According to DFT-PBEsol, V2CN [P-6m2] has a transverse speed of sound in a polycrystal of 4.493 km/s and an elastic Debye temperature of 695.5 K.
In experiments on SiC (phase not stated), the transverse speed of sound is 7600 m/s, or 7.6 km/s (ceramic, 1.8% porosity) and the Debye temperature is 1200 K (298 K). At the PET-OMAD-S (machine-learned potential) level, silicon carbide [P3m1] shows a transverse speed of sound in a polycrystal of 7.426 km/s and an elastic Debye temperature of 1117 K.
When unstrained ZnSe (F-43m) is measured, the transverse speed of sound is 2.46 km/s and the Debye temperature is 273 K. According to DFT-PBEsol, sphalerite zinc selenide (+2% [111] uniaxial strain) has a transverse speed of sound in a polycrystal of 2.322 km/s and an elastic Debye temperature of 273.4 K.
At the DFT-PBEsol level, K4Li4TeS3 [I4mm] shows a transverse speed of sound in a polycrystal of 2.575 km/s and an elastic Debye temperature of 298.3 K.
At the DFT-PBE level, ordered HgTe0.25Se0.75 [P-43m] shows a transverse speed of sound in a polycrystal of 1.317 km/s and an elastic Debye temperature of 138.5 K.
According to DFT-PBEsol, ordered In0.5Al0.5P [P3m1] has a transverse speed of sound in a polycrystal of 3.159 km/s and an elastic Debye temperature of 370.0 K.
At the PET-OMAD-S (machine-learned potential) level, Lu3TiN4 [Pm-3m] shows a transverse speed of sound in a polycrystal of 3.861 km/s and an elastic Debye temperature of 555.5 K.
At the DFT-PBEsol level, InAl2P2As [P3m1] shows a transverse speed of sound in a polycrystal of 3.187 km/s and an elastic Debye temperature of 372.9 K.
At the DFT-PBEsol level, MoPt2-type VPt2 [Immm] shows a transverse speed of sound in a polycrystal of 2.781 km/s and an elastic Debye temperature of 381.9 K.
According to DFT-PBEsol, YSc3B8 [P6/mmm] has a transverse speed of sound in a polycrystal of 6.730 km/s and an elastic Debye temperature of 1007 K.
According to PET-OMAD-S (machine-learned potential), TaTiC2 [P4/mmm] has a transverse speed of sound in a polycrystal of 4.125 km/s and an elastic Debye temperature of 623.1 K.
According to PBE+D3, B2NP [Amm2] has a transverse speed of sound in a polycrystal of 5.493 km/s and an elastic Debye temperature of 826.7 K.
At the DFT-PBEsol level, ordered Ba0.375Sr0.625 [I4/mmm] shows a transverse speed of sound in a polycrystal of 1.211 km/s and an elastic Debye temperature of 106.1 K.
At the DFT-PBEsol level, ordered Sc0.5Ga0.5N [P3m1] (+3% equibiaxial strain in (0001)) shows a transverse speed of sound in a polycrystal of 3.300 km/s and an elastic Debye temperature of 469.3 K.
At the DFT-PBEsol level, Mg3SbAs [C2/m] shows a transverse speed of sound in a polycrystal of 2.341 km/s and an elastic Debye temperature of 272.2 K.
According to DFT-PBEsol, ordered Ge0.25Si0.75 [P3m1] (-2% equibiaxial strain in (0001)) has a transverse speed of sound in a polycrystal of 4.292 km/s and an elastic Debye temperature of 523.3 K.